When S on O's site next to a vacancy of O in beta-Ga2O3 (C2/m) (charge +1, spin 1/2, on the O site with 3 Ga at a mean 1.91 Å and the O site with 3 Ga at a mean 1.91 Å, about C1 symmetry, nucleus: Ga with 5 O at 1.93 to 2.09 Å and 1 S at 2.37 Å, 4.5 Å from the atom with the most spin) is calculated with HSE06 (remark: this charge is never the stable one; the isotropic part lacks core polarization), the ⁶⁹Ga principal hyperfine coupling constant (smallest in magnitude) is 114 MHz, the intermediate-magnitude principal value of the ⁶⁹Ga hyperfine tensor is 115 MHz and the ⁶⁹Ga principal hyperfine coupling constant (largest in magnitude) is 127 MHz.
We ran HSE06 on the (In_Ga + V_Ga) complex in wurtzite GaN (P6_3mc) (charge -2, spin 1/2, about Cs symmetry, nucleus: Ga with 4 N at 1.90 to 1.97 Å, 1.9 Å from the atom with the most spin, mean of 2 alike) (remark: the isotropic part lacks core polarization) and found that its ⁶⁹Ga principal hyperfine coupling constant (smallest in magnitude) is -91.9 MHz, its intermediate-magnitude principal value of the ⁶⁹Ga hyperfine tensor is -94.4 MHz and its ⁶⁹Ga principal hyperfine coupling constant (largest in magnitude) is -95.3 MHz.
We ran HSE06 on the (Ga_As + Ga_As) complex in cubic GaAs (charge -1, spin 1/2, about C1 symmetry, nucleus: Ga with 4 Ga at 2.37 to 2.53 Å, part of the defect, 3.59 Å from the atom with the most spin) (remark: sensitive to the k-mesh; rough, as it's sensitive to the k-mesh; the isotropic part lacks core polarization) and found that its ⁶⁹Ga principal hyperfine coupling constant (smallest in magnitude) is 2.92 MHz, its intermediate-magnitude principal value of the ⁶⁹Ga hyperfine tensor is -6.03 MHz and its ⁶⁹Ga principal hyperfine coupling constant (largest in magnitude) is 12.3 MHz.